First-principles data

At the r2SCAN+U level, interstitial F in CeMn2Ge4O12 [P4/nbm] (remark: may include the filling of a band) shows a binding energy of a single interstitial F atom of 1.83 eV. According to DFT (r2SCAN), F at an interstitial site in low-pressure Mg3BN3 (remark: may include the filling of a band) has a binding energy of a single interstitial F atom of 2.19 eV. According to DFT (LDA), F at an interstitial site in La2Ir2Si [C2/c, monoclinic] has a binding energy of a single interstitial F atom of 4.03 eV, an effective volume of one added fluorine atom of 9.4 Å^3 and a change in the cell's net magnetic moment due to a single fluorine interstitial of 0.00 μB. According to r2SCAN+rVV10, F at an interstitial site in In2AsP [P-4m2, tetragonal] (remark: may include the filling of a band) has a binding energy of a single interstitial F atom of 2.46 eV. At the DFT (PBEsol) level, F at an interstitial site in MgZr4N5 [I4/m, tetragonal] shows a binding energy of a single interstitial F atom of 0.22 eV, an effective volume of one added fluorine atom of 10.9 Å^3 and a change in the cell's net magnetic moment due to a single fluorine interstitial of 0.00 μB. At the DFT (r2SCAN) level, interstitial F in Fe14AlGe [Cmmm] shows a binding energy of a single interstitial F atom of 0.22 eV, an effective volume of one added fluorine atom of 14.5 Å^3 and a change in the cell's net magnetic moment due to a single fluorine interstitial of 1.68 μB. At the DFT (r2SCAN) level, interstitial F in Zr5Ga2C3 [R-3m] shows a binding energy of a single interstitial F atom of 4.06 eV, an effective volume of one added fluorine atom of 3.7 Å^3 and a change in the cell's net magnetic moment due to a single fluorine interstitial of 0.00 μB. According to DFT (r2SCAN), interstitial F in Hf2InN [P63/mmc] has a binding energy of a single interstitial F atom of 2.34 eV, an effective volume of one added fluorine atom of 9.1 Å^3 and a change in the cell's net magnetic moment due to a single fluorine interstitial of 0.00 μB. According to r2SCAN+rVV10, interstitial F in In2Te [P-3m1] has a binding energy of a single interstitial F atom of 2.93 eV, an effective volume of one added fluorine atom of 20.5 Å^3 and a change in the cell's net magnetic moment due to a single fluorine interstitial of 0.00 μB. At the DFT (r2SCAN) level, F at an interstitial site in Ti4Ta2C5 [C2/m, monoclinic] shows a binding energy of a single interstitial F atom of 3.78 eV, an effective volume of one added fluorine atom of 4.1 Å^3 and a change in the cell's net magnetic moment due to a single fluorine interstitial of 0.00 μB. At the DFT (r2SCAN) level, F at an interstitial site in Pd2Te [Pnma, orthorhombic] (remark: with the framework broken) shows a binding energy of a single interstitial F atom of 1.54 eV. According to DFT (r2SCAN), interstitial F in Y2Ir2Si [C2/c] has a binding energy of a single interstitial F atom of 4.11 eV, an effective volume of one added fluorine atom of 9.5 Å^3 and a change in the cell's net magnetic moment due to a single fluorine interstitial of 0.00 μB. According to DFT (LDA), interstitial F in Sc4HfN5 [Immm] has a binding energy of a single interstitial F atom of 0.38 eV, an effective volume of one added fluorine atom of 11.4 Å^3 and a change in the cell's net magnetic moment due to a single fluorine interstitial of 0.00 μB. At the DFT (r2SCAN) level, F at an interstitial site in Sc5S7 [C2/m, monoclinic] shows a binding energy of a single interstitial F atom of 3.55 eV, an effective volume of one added fluorine atom of 10.8 Å^3 and a change in the cell's net magnetic moment due to a single fluorine interstitial of 0.00 μB. At the DFT (r2SCAN) level, interstitial F in Sc5Si3 [P63/mcm] shows a binding energy of a single interstitial F atom of 5.40 eV, an effective volume of one added fluorine atom of -2.4 Å^3 and a change in the cell's net magnetic moment due to a single fluorine interstitial of 0.00 μB. At the r2SCAN+rVV10 level, interstitial F in Cd5Te4Se [P3m1] (remark: may include the filling of a band) shows a binding energy of a single interstitial F atom of 1.97 eV.